DFT results

* monoclinic MgRuPt6 [C2/m]: r2SCAN magnetic moment 0.33 μ_B/atom
* Tl2NpCl6 [P21/c]: r²SCAN+U magnetic moment 0.33 μ_B/atom
* monoclinic Mn2Au5 [C2/m]: r2SCAN magnetic moment 0.00 μ_B/atom
* triclinic Cr3(P2O7)2 [P-1]: r²SCAN+U magnetic moment 0.10 μ_B/atom